First-principles data

compound & space group & system & theory & remark & result \\
\hline
Ru$_{2}$Al$_{3}$ & #139 & 0.2 at.% excess Ru & PBEsol + dilute-defect thermodynamics & the same calculation in r2SCAN missed its lab check on diffusion in compounds; uses lower magnetic states in which it wasn't relaxed & effective E$_{a}$ of diffusion by the Al vacancy mechanism at 300 °C, basal plane, sum of formation and migration energies 2.32 eV; effective E$_{a}$ of diffusion by the Ru vacancy mechanism at 300 °C, basal plane, sum of formation and migration energies 5.61 eV; total effective activation energy Q for diffusion perpendicular to the c axis by the Al antisite/vacancy defect pair at 300 °C, sum of formation and migration terms 8.92 eV; total effective activation energy Q for diffusion perpendicular to the c axis by the Ru antisite/vacancy defect pair at 300 °C, sum of formation and migration terms 1.91 eV; effective activation energy for divacancy-mediated diffusion in the basal plane at 300 °C (formation + migration) 5.56 eV; effective activation energy for Al interstitial-mediated diffusion in the basal plane at 300 °C (formation + migration) 5.89 eV \\
Al$_{4}$Ca & #139 & 0.2 at.% excess Al & PBEsol + dilute-defect thermodynamics & the same calculation in r2SCAN missed its lab check on diffusion in compounds & effective E$_{a}$ of diffusion by the Al vacancy mechanism at 300 °C, basal plane, sum of formation and migration energies 0.69 eV; total effective activation energy Q for diffusion perpendicular to the c axis by the Ca antisite/vacancy defect pair at 300 °C, sum of formation and migration terms 4.08 eV; effective activation energy for Al interstitial-mediated diffusion in the basal plane at 300 °C (formation + migration) 2.10 eV \\
Al$_{5}$Mo & #167 & 0.2 at.% excess Mo & RPBE + dilute-defect thermodynamics & the same calculation in r2SCAN missed its lab check on diffusion in compounds & Q$_{eff}$ (Al vacancy, ∥ c, 300 °C), formation plus migration 1.01 eV; Q$_{eff}$ ∥ c (300 °C, Al antisite-vacancy pair, formation + migration) 9.79 eV; Q$_{eff}$ ∥ c (300 °C, Mo antisite-vacancy pair, formation + migration) 2.42 eV \\
Cu$_{3}$Al & #59 & 0.2 at.% excess Cu, with the a axis shorter than b & RPBE + dilute-defect thermodynamics & the same calculation in r2SCAN missed its lab check on diffusion in compounds & Q$_{eff}$ for Al vacancy-mediated diffusion, ∥ b, 300 °C (E$_{f}$ + E$_{m}$) 1.93 eV; Q$_{eff}$ for Cu vacancy-mediated diffusion, ∥ b, 300 °C (E$_{f}$ + E$_{m}$) 1.65 eV; E$_{a}$ = E$_{f}$ + E$_{m}$ for diffusion along [010] mediated by Cu antisite-vacancy pairs at 300 °C, effective value 1.82 eV; effective Arrhenius activation energy at 300 °C for interstitial diffusion of Cu along [010], defect formation included 2.82 eV \\